First-principles data

Calculations on cubic perovskite AlLaO3 with r2SCAN+D4 yield an electron band mass of 0.54 m_e.
Calculations on cubic InKRb2F6 with mBJ yield an electron band mass of 0.81 m_e.